Q: What does HSE06 give for a pair made of a B substitutional on Ga and a Fe substitutional on Ga (B<sub>Ga</sub>–Fe<sub>Ga</sub>) in hexagonal gallium nitride (M<sub>tot</sub> = 4 μ_B at q = +1, M<sub>tot</sub> = 5 μ_B at q = 0) (remark: may be a broken-symmetry spin state; from an extrapolated curve; such values missed their lab check)?
A: The lattice relaxation energy in charge state +1, starting from the relaxed structure of charge state 0 is 0.83 eV and the S (q = +1, from the q = 0 geometry) is 22.

Q: What does HISS give for a Cu substitutional on Mg (Cu<sub>Mg</sub>) in rock salt magnesium oxide (M<sub>tot</sub> = 1 μ_B at q = 0, M<sub>tot</sub> = 0 μ_B at q = -1) (remark: such values missed their lab check)?
A: The lattice relaxation energy in charge state 0, starting from the relaxed structure of charge state -1 is 1.48 eV, the S (q = 0, from the q = -1 geometry) is 21, the effective mode energy in charge state 0, one-dimensional 0/-1 configuration coordinate is 65 meV, the lattice relaxation energy in charge state -1, starting from the relaxed structure of charge state 0 is 1.54 eV, the S (q = -1, from the q = 0 geometry) is 22 and the effective mode energy in charge state -1, one-dimensional 0/-1 configuration coordinate is 65 meV.

Q: What does HSE06 give for interstitial Ni (Ni<sub>i</sub>) in alpha-aluminum oxide [No. 167] (M<sub>tot</sub> = 1 μ_B at q = -1, M<sub>tot</sub> = 0 μ_B at q = -2) (remark: one charge is never the lowest (negative U); such values missed their lab check)?
A: The lattice relaxation energy in charge state -1, starting from the relaxed structure of charge state -2 is 1.82 eV.

Task: estimate the r2SCAN result for Si on Al's site next to a vacancy of N in wurtzite AlN [P63mc] (net spin 1 μB at charge -1 and 0 μB at charge -2, in a metastable form at charge -2) (remark: one charge is never the lowest (negative U); a lower electronic state was found; such values missed their lab check).
Answer: lattice relaxation energy in charge state -1, starting from the relaxed structure of charge state -2 0.73 eV, S (q = -1, from the q = -2 geometry) 12, effective mode energy in charge state -1, one-dimensional -1/-2 configuration coordinate 52 meV, lattice relaxation energy in charge state -2, starting from the relaxed structure of charge state -1 0.69 eV, S (q = -2, from the q = -1 geometry) 11 and effective mode energy in charge state -2, one-dimensional -1/-2 configuration coordinate 52 meV

Q: What does DD-r2SCAN give for a substitutional Sc atom (Sc<sub>C</sub>) in cubic diamond (carbon) (M<sub>tot</sub> = 0 μ_B at q = +1, M<sub>tot</sub> = 1 μ_B at q = 0) (remark: the spin is unsure; may be a broken-symmetry spin state; such values missed their lab check)?
A: The lattice relaxation energy in charge state +1, starting from the relaxed structure of charge state 0 is 0.13 eV, the S (q = +1, from the q = 0 geometry) is 1.7, the effective mode energy in charge state +1, one-dimensional +1/0 configuration coordinate is 78 meV, the lattice relaxation energy in charge state 0, starting from the relaxed structure of charge state +1 is 0.13 eV, the S (q = 0, from the q = +1 geometry) is 1.6 and the effective mode energy in charge state 0, one-dimensional +1/0 configuration coordinate is 80 meV.

Q: What does HISS give for a pair made of a substitutional N atom and a substitutional Sn atom (N<sub>Ge</sub>–Sn<sub>Ge</sub>) in diamond-cubic germanium (M<sub>tot</sub> = 0 μ_B at q = +1, M<sub>tot</sub> = 1 μ_B at q = 0) (remark: such values missed their lab check)?
A: The lattice relaxation energy in charge state +1, starting from the relaxed structure of charge state 0 is 0.04 eV, the S (q = +1, from the q = 0 geometry) is 1.9, the effective mode energy in charge state +1, one-dimensional +1/0 configuration coordinate is 19 meV, the lattice relaxation energy in charge state 0, starting from the relaxed structure of charge state +1 is 0.03 eV, the S (q = 0, from the q = +1 geometry) is 1.8 and the effective mode energy in charge state 0, one-dimensional +1/0 configuration coordinate is 19 meV.

Q: What does HSE06 give for a pair made of a Zr substitutional on Hf and a Zr substitutional on Hf (Zr<sub>Hf</sub>–Zr<sub>Hf</sub>) in monoclinic hafnia [No. 14] (M<sub>tot</sub> = 0 μ_B at q = 0, M<sub>tot</sub> = 1 μ_B at q = -1) (remark: such values missed their lab check)?
A: The lattice relaxation energy in charge state 0, starting from the relaxed structure of charge state -1 is 0.92 eV, the S (q = 0, from the q = -1 geometry) is 20, the effective mode energy in charge state 0, one-dimensional 0/-1 configuration coordinate is 37 meV and the effective mode energy in charge state -1, one-dimensional 0/-1 configuration coordinate is 34 meV.

Task: estimate the DD-r2SCAN result for a pair made of an Al substitutional on Zn and a missing In atom (Al<sub>Zn</sub>–v<sub>In</sub>) in InGaZnO<sub>4</sub> (IGZO) [No. 10] (ordered-cation cell, In site, coordination number 6 (O), d<sub>avg</sub> = 2.19 Å, M = 2 μB (q = 0), M = 1 μB (q = -1)) (remark: one charge is never the lowest (negative U); the same atoms are lower as another defect; the spin is unsure; such values missed their lab check).
Answer: lattice relaxation energy in charge state 0, starting from the relaxed structure of charge state -1 1.31 eV, S (q = 0, from the q = -1 geometry) 44, effective mode energy in charge state 0, one-dimensional 0/-1 configuration coordinate 26 meV, lattice relaxation energy in charge state -1, starting from the relaxed structure of charge state 0 1.46 eV, S (q = -1, from the q = 0 geometry) 43 and effective mode energy in charge state -1, one-dimensional 0/-1 configuration coordinate 31 meV

Task: estimate the r2SCAN result for P on Si's site next to a vacancy of Si in α-quartz SiO2 [P3221] (net spin 1 μB at charge -2 and 0 μB at charge -3, in a metastable form at charge -3) (remark: one charge is never the lowest (negative U); an unsure charge correction; such values missed their lab check).
Answer: lattice relaxation energy in charge state -2, starting from the relaxed structure of charge state -3 1.13 eV and lattice relaxation energy in charge state -3, starting from the relaxed structure of charge state -2 1.78 eV

Task: estimate the HISS result for S on O's site next to a vacancy of Ga in beta-Ga2O3 [C2/m] (on the Ga site with 4 O neighbours at a mean 1.84 Å and the O site with 4 Ga neighbours at a mean 2.01 Å, net spin 1 μB at charge +2 and 0 μB at charge +1, in a metastable form at charge +2 and +1) (remark: it has rearranged away from the named sites; one charge is never the lowest (negative U); the same atoms are lower as another defect; such values missed their lab check).
Answer: lattice relaxation energy in charge state +2, starting from the relaxed structure of charge state +1 1.35 eV, S (q = +2, from the q = +1 geometry) 37, effective mode energy in charge state +2, one-dimensional +2/+1 configuration coordinate 32 meV, lattice relaxation energy in charge state +1, starting from the relaxed structure of charge state +2 1.48 eV, S (q = +1, from the q = +2 geometry) 37 and effective mode energy in charge state +1, one-dimensional +2/+1 configuration coordinate 35 meV

Task: estimate the r2SCAN result for P on Si's site next to P on Si's site in beta-Si3N4 [P63/m] (net spin 0 μB at charge 0 and 1 μB at charge -1) (remark: it has rearranged away from the named sites; one charge is never the lowest (negative U); from an extrapolated curve; such values missed their lab check).
Answer: lattice relaxation energy in charge state -1, starting from the relaxed structure of charge state 0 1.53 eV and S (q = -1, from the q = 0 geometry) 37

Q: What does r2SCAN give for a pair made of an Al substitutional on Zr and interstitial H (Al<sub>Zr</sub>–H<sub>i</sub>) in ordered Hf<sub>0.5</sub>Zr<sub>0.5</sub>O<sub>2</sub> [No. 7] (μ<sub>tot</sub>(q = -1) = 1 μB, μ<sub>tot</sub>(q = -2) = 0 μB, q = -1 in a metastable atomic configuration) (remark: one charge is never the lowest (negative U); such values missed their lab check)?
A: The lattice relaxation energy in charge state -1, starting from the relaxed structure of charge state -2 is 1.60 eV, the S (q = -1, from the q = -2 geometry) is 61, the effective mode energy in charge state -1, one-dimensional -1/-2 configuration coordinate is 23 meV, the lattice relaxation energy in charge state -2, starting from the relaxed structure of charge state -1 is 2.27 eV, the S (q = -2, from the q = -1 geometry) is 70 and the effective mode energy in charge state -2, one-dimensional -1/-2 configuration coordinate is 30 meV.

Task: estimate the HSE06 result for a pair made of a Mg substitutional on Si and Si on the C site (Mg<sub>Si</sub>–Si<sub>C</sub>) in 4H-silicon carbide (at the hexagonal Si site and the quasi-cubic C site, total magnetic moment 2 μB (charge +2) and 1 μB (charge +1), metastable state of charge +2) (remark: it has rearranged away from the named sites; one charge is never the lowest (negative U); such values missed their lab check).
Answer: lattice relaxation energy in charge state +2, starting from the relaxed structure of charge state +1 0.60 eV, S (q = +2, from the q = +1 geometry) 17, effective mode energy in charge state +2, one-dimensional +2/+1 configuration coordinate 31 meV, lattice relaxation energy in charge state +1, starting from the relaxed structure of charge state +2 0.73 eV, S (q = +1, from the q = +2 geometry) 19 and effective mode energy in charge state +1, one-dimensional +2/+1 configuration coordinate 35 meV

Task: estimate the HISS result for interstitial N in BN [F-43m] (net spin 2 μB at charge +1 and 1 μB at charge 0) (remark: such values missed their lab check).
Answer: lattice relaxation energy in charge state +1, starting from the relaxed structure of charge state 0 0.70 eV, S (q = +1, from the q = 0 geometry) 6.4, effective mode energy in charge state +1, one-dimensional +1/0 configuration coordinate 101 meV, lattice relaxation energy in charge state 0, starting from the relaxed structure of charge state +1 0.68 eV, S (q = 0, from the q = +1 geometry) 5.9 and effective mode energy in charge state 0, one-dimensional +1/0 configuration coordinate 107 meV

Q: What does r2SCAN give for Al on Ge's site in alpha-quartz GeO2 [P3121] (net spin 2 μB at charge +1 and 1 μB at charge 0, in a metastable form at charge 0) (remark: one charge would lose its carrier to a band; from an extrapolated curve; such values missed their lab check)?
A: The lattice relaxation energy in charge state +1, starting from the relaxed structure of charge state 0 is 0.39 eV and the S (q = +1, from the q = 0 geometry) is 8.6.

Q: What does DD-r2SCAN give for a pair made of a Ga substitutional on Zn and a missing Zn atom (Ga<sub>Zn</sub>–v<sub>Zn</sub>) in B4 zinc oxide (M<sub>tot</sub> = 1 μ_B at q = 0, M<sub>tot</sub> = 0 μ_B at q = -1) (remark: such values missed their lab check)?
A: The lattice relaxation energy in charge state 0, starting from the relaxed structure of charge state -1 is 0.75 eV, the S (q = 0, from the q = -1 geometry) is 23, the effective mode energy in charge state 0, one-dimensional 0/-1 configuration coordinate is 27 meV, the lattice relaxation energy in charge state -1, starting from the relaxed structure of charge state 0 is 0.98 eV, the S (q = -1, from the q = 0 geometry) is 26 and the effective mode energy in charge state -1, one-dimensional 0/-1 configuration coordinate is 33 meV.

Q: What does DD-r2SCAN give for a substitutional Tc atom (Tc<sub>Si</sub>) in silicon-I (M<sub>tot</sub> = 1 μ_B at q = 0, M<sub>tot</sub> = 0 μ_B at q = -1) (remark: such values missed their lab check)?
A: The lattice relaxation energy in charge state 0, starting from the relaxed structure of charge state -1 is 0.06 eV, the S (q = 0, from the q = -1 geometry) is 1.8, the effective mode energy in charge state 0, one-dimensional 0/-1 configuration coordinate is 36 meV, the lattice relaxation energy in charge state -1, starting from the relaxed structure of charge state 0 is 0.07 eV, the S (q = -1, from the q = 0 geometry) is 1.7 and the effective mode energy in charge state -1, one-dimensional 0/-1 configuration coordinate is 38 meV.

Task: estimate the DD-r2SCAN result for an Ir substitutional on Si (Ir<sub>Si</sub>) in zinc blende Si<sub>0.5</sub>Ge<sub>0.5</sub> (ordered compound, not a random alloy, M<sub>tot</sub>(q = +1) = 0 μB, M<sub>tot</sub>(q = 0) = 1 μB) (remark: such values missed their lab check).
Answer: lattice relaxation energy in charge state +1, starting from the relaxed structure of charge state 0 0.11 eV, S (q = +1, from the q = 0 geometry) 8.5, effective mode energy in charge state +1, one-dimensional +1/0 configuration coordinate 13 meV, lattice relaxation energy in charge state 0, starting from the relaxed structure of charge state +1 0.11 eV, S (q = 0, from the q = +1 geometry) 8.3 and effective mode energy in charge state 0, one-dimensional +1/0 configuration coordinate 13 meV

Q: What does HISS give for P on the Ga site (P<sub>Ga</sub>) in zinc blende gallium phosphide (M<sub>tot</sub> = 0 μ_B at q = 0, M<sub>tot</sub> = 1 μ_B at q = -1) (remark: such values missed their lab check)?
A: The lattice relaxation energy in charge state 0, starting from the relaxed structure of charge state -1 is 0.35 eV, the S (q = 0, from the q = -1 geometry) is 13, the effective mode energy in charge state 0, one-dimensional 0/-1 configuration coordinate is 27 meV, the lattice relaxation energy in charge state -1, starting from the relaxed structure of charge state 0 is 0.30 eV, the S (q = -1, from the q = 0 geometry) is 11 and the effective mode energy in charge state -1, one-dimensional 0/-1 configuration coordinate is 26 meV.

Q: What does HISS give for a Te substitutional on O (Te<sub>O</sub>) in c-indium(III) oxide (M<sub>tot</sub> = 0 μ_B at q = +4, M<sub>tot</sub> = 1 μ_B at q = +3) (remark: it has rearranged away from the named sites; one charge is never the lowest (negative U); from an extrapolated curve; such values missed their lab check)?
A: The lattice relaxation energy in charge state +3, starting from the relaxed structure of charge state +4 is 1.30 eV and the S (q = +3, from the q = +4 geometry) is 51.

Q: What does HISS give for an Os substitutional on Cd (Os<sub>Cd</sub>) in sphalerite-type cadmium telluride (M<sub>tot</sub> = 1 μ_B at q = +1, M<sub>tot</sub> = 2 μ_B at q = 0) (remark: the spin is unsure; such values missed their lab check)?
A: The lattice relaxation energy in charge state +1, starting from the relaxed structure of charge state 0 is 0.29 eV, the S (q = +1, from the q = 0 geometry) is 31, the effective mode energy in charge state +1, one-dimensional +1/0 configuration coordinate is 9 meV, the lattice relaxation energy in charge state 0, starting from the relaxed structure of charge state +1 is 0.29 eV, the S (q = 0, from the q = +1 geometry) is 31 and the effective mode energy in charge state 0, one-dimensional +1/0 configuration coordinate is 9 meV.

Q: What does r2SCAN give for an Au substitutional on Ga (Au<sub>Ga</sub>) in zinc blende gallium arsenide [No. 216] (M<sub>tot</sub> = 1 μ_B at q = -1, M<sub>tot</sub> = 0 μ_B at q = -2) (remark: such values missed their lab check)?
A: The lattice relaxation energy in charge state -1, starting from the relaxed structure of charge state -2 is 0.10 eV, the S (q = -1, from the q = -2 geometry) is 7.2, the effective mode energy in charge state -1, one-dimensional -1/-2 configuration coordinate is 12 meV, the lattice relaxation energy in charge state -2, starting from the relaxed structure of charge state -1 is 0.10 eV, the S (q = -2, from the q = -1 geometry) is 7.4 and the effective mode energy in charge state -2, one-dimensional -1/-2 configuration coordinate is 12 meV.

Task: estimate the HSE06 result for a Se substitutional on O (Se<sub>O</sub>) in monoclinic zirconium dioxide (on O bonded to 3 Zr at 2.09 Å on average, magnetization 0 μB per cell at charge 0 and 1 μB per cell at charge -1) (remark: from an extrapolated curve; such values missed their lab check).
Answer: lattice relaxation energy in charge state -1, starting from the relaxed structure of charge state 0 0.67 eV and S (q = -1, from the q = 0 geometry) 15

Task: estimate the r2SCAN result for In on the P site (In<sub>P</sub>) in zinc blende indium phosphide (M<sub>tot</sub> = 0 μ_B at q = +4, M<sub>tot</sub> = 1 μ_B at q = +3) (remark: one charge is never the lowest (negative U); one charge would lose its carrier to a band; from an extrapolated curve; such values missed their lab check).
Answer: lattice relaxation energy in charge state +4, starting from the relaxed structure of charge state +3 0.56 eV